{"compound": "Hf3Co2Cu", "space_group": "P4/mmm", "method": "LAK", "electronic density of states near the Fermi level (within about 0.2 eV) [states/eV per atom]": 0.820}
{"compound": "MgLu3O", "space_group": "Pm-3m", "method": "r2SCAN+D4", "electronic density of states near the Fermi level (within about 0.2 eV) [states/eV per atom]": 0.475}